Within HSE06, an O vacancy with added H near the interface of amorphous HfO2 on amorphous SiO2 (2.0 Å into the amorphous HfO2 from interface 1) (remark: one site in one model; the passivant doesn't stay bonded at the defect) is found to have a total spin magnetic moment (q = +3) of 0.00 μB, a H–O bond length, the shortest bond of the H atom, in charge state +3 of 1.031 Å and an IAO partial charge on H (charge state +3) of 0.36 e. Within r2SCAN+rVV10, the reaction Ni(CO)4 → Ni(CO)3* + CO* (dissociative adsorption) on unpassivated Ta(110) surface (1.23 nm² cell) is found to have a TS bond length of the Ni–C bond that is cleaved of 2.66 Å and a minimum possible magnitude of the imaginary frequency at the saddle point of 56 cm-1.